{"compound": "(CH3)2NNH2 adsorbed on the (110) face of molybdenum already covered with 2.3 cyclopentadienyl ligands per square nanometer", "system": "slab cell with a surface area of 1.75 nm²", "method": "RPBE//rev-vdW-DF2", "remark": "the same calculation in rev-vdW-DF2 missed its lab check on clean surfaces", "ΔE_ads (negative for stable adsorption) [eV]": 0.43}
{"compound": "Al(CH3)3 adsorbed on Ru(10-15) precovered with 5.9 Al per nm²", "system": "1.35 nm² cell", "method": "RPBE//rev-vdW-DF2", "remark": "the same calculation in rev-vdW-DF2 missed its lab check on clean surfaces; an adsorbed state may be short-lived; it may split as it lands", "ΔE_ads (negative for stable adsorption) [eV]": -0.57}
{"compound": "IrF5_ads on iridium (100)", "method": "RPBE//rev-vdW-DF2", "remark": "the same calculation in rev-vdW-DF2 missed its lab check", "ΔE_ads (negative for stable adsorption) [eV]": -2.74, "reaction energy of formation from solid iridium, gaseous HF and gaseous H2 [eV]": 3.37}
{"compound": "Zn(C2H5)2 on the Rh(111) surface at a hexafluoroacetylacetonate precoverage of 1.3 nm⁻²", "system": "1.57 nm² cell, hfac: hexafluoroacetylacetonate", "method": "r²SCAN+rVV10//rev-vdW-DF2", "remark": "the same calculation in rev-vdW-DF2 missed its lab check on clean surfaces; an adsorbed state may be short-lived; it may split as it lands; the slab's lower magnetic state isn't used", "ΔE_ads (negative for stable adsorption) [eV]": -1.44}
{"compound": "Ni(CO)4 on the Al-terminated (100) surface of NiAl", "method": "RPBE//rev-vdW-DF2", "remark": "the same calculation in rev-vdW-DF2 missed its lab check; some starts fell apart, so it may be short-lived", "ΔE_ads (negative for stable adsorption) [eV]": -0.58, "ΔEf [Ni(s), CH4(g), H2O(g), H2(g) reference] [eV]": 7.64}